Calculated properties

crystal  space group  functional  result
rhombohedral PbZrO3  #148  r2SCAN+rVV10  electron effective mass in the ab plane 0.93 m_e; c-axis electron effective mass 1.8 m_e
triclinic C14H19BF2O3  #2  r2SCAN+rVV10  a-axis electron effective mass 3.9 m_e